According to GGA-PBE, a sheet of FeTaSe4 has a lowest q = 0 optical phonon frequency ν_opt (minus sign if imaginary) of 104.1 cm^-1.
According to GGA-PBE, NiPt2RuSi4 in Pm, monoclinic (remark: doubtful: it includes the strain energy of another functional's geometry) has an E_form of -0.59 eV atom⁻¹.
According to revPBE, Cu3Zn2Ca in Cmmm, orthorhombic (remark: doubtful: the k-mesh, or the interpolation on it, may be too coarse) has a density of electronic states g(E) within roughly 0.2 eV on either side of the Fermi level of 0.458 states/eV per atom.
According to HSE03, Bi2Sb2S3Se3 in R3m, rhombohedral (+1.5% uniaxial strain along [1-100]) has a calculated E_gap of 0.57 eV.
According to MACE-MPA-0 (machine-learned potential), InMg2PO2 in I4/mmm, tetragonal has a volume per atom of 14.6 Å^3/atom.
At the GGA-PBE level, an atomically thin sheet of MoWO6 (+0.75% biaxial strain in its plane) shows a strain-induced change in total energy of 1.585 meV per atom and an average in-plane stress σ_2D (+ tensile, − compressive) of 2.135 N/m.
At the GGA-PBEsol level, Sr3SeTe2 in P-6m2, hexagonal (on the lattice of Ca3SeTe2) shows a m_e* of 0.40 mₑ.
At the optB88-vdW level, a sheet of Hf3S5Se (remark: doubtful) shows an ionization potential (IP) of 6.21 eV.
According to r²SCAN, Sn9Si3O16 in C222 (+3% biaxial strain in the (001) plane) has a volume per atom of 15.1 Å^3/atom.
According to r²SCAN, GeSnO3 in Amm2, orthorhombic has a volume per atom of 13.3 Å^3/atom.
At the GGA-PBE level, Sn4Ni6YGe2 in P6/mmm, hexagonal shows an E_form of -0.34 eV atom⁻¹.
At the PET-MAD-S 1.6 (machine-learned potential) level, PbCdSi in P63/mmc, hexagonal shows a second-order elastic constant C11 of 23.16 GPa, a second-order elastic constant C12 of 102.1 GPa, a second-order elastic constant C13 of 35.52 GPa, a second-order elastic constant C33 of 84.10 GPa and a second-order elastic constant C44 of 1.60 GPa.
At the AM05 level, GaY5N6 in P-6m2, hexagonal shows a calculated E_gap of 1.01 eV.
At the GGA-PBE level, BiRb6As in P4/mmm, tetragonal (at 1.5 GPa) shows a volume per atom of 39.3 Å^3/atom.
According to Stillinger-Weber (force field), CdS (cadmium sulfide) in P63mc, hexagonal (+1.5% uniaxial strain along [0001]) has a strain-induced change in total energy of 1.917 meV per atom and an axial stress under uniaxial loading (tensile positive) of 1.652 GPa.
According to GW (G0W0 from PBE), W2Se3Te in P3m1, trigonal (-3% uniaxial strain along [11-20]) has a calculated E_gap of 1.23 eV.